First-principles data

Within PBEsol, In2PSb (100) (C2) (film 10.9 angstroms in thickness) is found to have an ionization potential (IP) of 4.78 eV.